| Crystal | System | Method | Remark | Result |
|---|---|---|---|---|
| reaction Ru(C6H6)(chd)* → Ru(C6H6)* + chd* on Ru(0001) precovered with 3.8 NH per nm² | 1.59 nm² cell, chd: 1,3-cyclohexadiene | RPBE//rev-vdW-DF2 | only an estimate, as no saddle converged; the reactant is unbound in this method, so this means little | activation barrier from the adsorbed reactant 4.92 eV |
| the reaction Rh(C2H4)2(acac)* → Rh(CH3C(O)CHC(CH2)O)(C2H4)2* + H* on Rh(111) precovered with 5.1 C2H5 per nm² | 1.57 nm² cell, acac: acetylacetonate | rev-vdW-DF2 | this method missed its lab check on clean surfaces' barriers; the barrier may be too high, as the path starts above the reactants' lowest state | activation barrier from the adsorbed reactant 1.45 eV; energy of the transition state relative to the gas-phase reactant 0.76 eV |